MS-PBEl predicts that NbAsTe (space group C2/m) has an average DOS within approximately ±0.4 eV of the Fermi level of 0.606 states/eV per atom. DFT-PBEsol gives Zn substituting for In in Ir5In2Sn5 (space group I4mm) (1 in 6) (remark: doubtful: the average over energy may be far from the value at the Fermi level itself, and can even change the other way) an average DOS within approximately ±0.4 eV of the Fermi level of 0.404 states/eV per atom. mTASK predicts that AlZn3Mg2 (space group No. 166) has an average DOS within approximately ±0.4 eV of the Fermi level of 0.277 states/eV per atom. DFT-PBEsol predicts that 4H-CrBaO3 (remark: not the ground state) has an average DOS within approximately ±0.4 eV of the Fermi level of 0.441 states/eV per atom, a spin polarization around the Fermi energy of 88.66 % and a maximum local spin moment of 1.677 μB. optPBE-vdW predicts that a neutral vacancy on the sulfur sublattice (VS) (site 4 of 4) in ordered In1.5Ga1.5S4 (space group No. 44) (28-atom cell) (remark: doubtful: the average over energy may be far from the value at the Fermi level itself, and can even change the other way) has an average DOS within approximately ±0.4 eV of the Fermi level of 0.206 states/eV per atom. r²SCAN+SOC predicts that a neutral vacancy on the indium sublattice (VIn) in rock-salt InAs (space group No. 225) (32-atom cell) has an average DOS within approximately ±0.4 eV of the Fermi level of 0.526 states/eV per atom. r²SCAN+SOC predicts that a neutral Ru-on-Zr antisite (11-fold site) in ZrRuSi (space group Cc) (36-atom cell) (remark: doubtful: the average over energy may be far from the value at the Fermi level itself, and can even change the other way) has an average DOS within approximately ±0.4 eV of the Fermi level of 0.411 states/eV per atom. DFT-r2SCAN predicts that a neutral vacancy on the nitrogen sublattice (v_{N}) (site 4 of 6) in VTi2Hf3N6 (space group No. 156) (48-atom cell) (remark: doubtful: the cells may be in different spin or electronic states, so their differences needn't come from the stated change) has an average DOS within approximately ±0.4 eV of the Fermi level of 0.432 states/eV per atom and a total spin moment m_s of the cell of 6.963 μB. DFT (LDA) gives neutral antisite boron on the selenium sublattice (BSe) (5-fold site) in Hf3BSe3 (space group No. 11) (28-atom cell) (remark: doubtful: the average over energy may be far from the value at the Fermi level itself, and can even change the other way) an average DOS within approximately ±0.4 eV of the Fermi level of 0.267 states/eV per atom. mBEEF predicts that Pt3ZrTeSe7 (space group P3m1) (remark: doubtful: the average over energy may be far from the value at the Fermi level itself, and can even change the other way) has an average DOS within approximately ±0.4 eV of the Fermi level of 0.188 states/eV per atom. DFT (LDA) gives Ta4Mn6NiAu (space group P-3m1) an average DOS within approximately ±0.4 eV of the Fermi level of 0.991 states/eV per atom. TM predicts that ZrTiMoPd (space group F-43m) has an average DOS within approximately ±0.4 eV of the Fermi level of 0.608 states/eV per atom.